compound	space group	system	method	remark	result
rhombohedral Ca3Al2Te6	#146	-2% (0001) biaxial strain	PBEsol	-	wavenumber of the lowest-lying optical phonon at the Brillouin zone centre (negative if imaginary) 31.25 cm-1
tetragonal TaNbAl	#107	-	PET-OMat-S (machine-learned potential)	-	C44 78.12 GPa; Poisson's ratio from the Hill-averaged bulk and shear moduli 0.322; longitudinal acoustic velocity (polycrystalline average) 5.041 km s⁻¹; speed of sound (shear waves, polycrystal) 2.584 km s⁻¹; θD^el 331.2 K
orthorhombic Mg2HgSTe2	#44	-	HSE06	-	ΔHf -0.82 eV per atom
orthorhombic Mg3Hf3NiPd5	#35	at p = 16 GPa	HSE06	-	calculated energy band gap 0.00 eV
AlInSb2	P-4m2	-	r2SCAN	-	V/N 32.2 Å³/atom
cubic ScAgPtZn	#216	lattice fixed to that of ScRhPtZn	r2SCAN	-	average nearest-neighbor distance ⟨dNN⟩ 2.702 Å; mean distance between the silver site and the 8 closest atoms 2.702 Å
orthorhombic Pt2CuGa	#47	-	PBEsol	-	Poisson's ratio from the Hill-averaged bulk and shear moduli 0.365; longitudinal acoustic velocity (polycrystalline average) 4.410 km s⁻¹; speed of sound (shear waves, polycrystal) 2.035 km s⁻¹; θD^el 284.7 K
tetragonal TiRhNi2	#139	-	r2SCAN	-	net magnetization 0.27 μB per atom
rhombohedral GeSi8C	#160	(10-10) in-plane biaxial strain of +1.5%, no out-of-plane cell relaxation	r2SCAN	-	wavenumber of the lowest-lying optical phonon at the Brillouin zone centre (negative if imaginary) 76.92 cm-1
CdZn2In2O6	R3m	-	PBEsol	-	C13 92.79 GPa; C33 204.8 GPa; C44 30.95 GPa; Poisson's ratio from the Hill-averaged bulk and shear moduli 0.379; longitudinal acoustic velocity (polycrystalline average) 5.395 km s⁻¹; speed of sound (shear waves, polycrystal) 2.384 km s⁻¹
tetragonal BeMgSn2As4	#121	-	HSE06	-	calculated Eg (direct) 0.893 eV
tetragonal K4Ca4BiAs3	#107	-	AM05	doubtful: it includes the strain energy of another functional's geometry	ΔHf -0.85 eV per atom